1. clean Ru(0001) surface, Se atom (bonded to 3 Ru of the surface) of reacted H2Se (split into Se (on Ru) and 2 × H (on Ru)), adsorbed at a surface density of 0.99 × 10¹⁴ per cm²: r2SCAN+rVV10 (remark: other products may be lower) shortest bond length Se-Ru (to the surface) 2.43 Å, longest bond length Se-Ru (to the surface) 2.45 Å, height above the adsorbate-free surface's top heavy atom 1.9 Å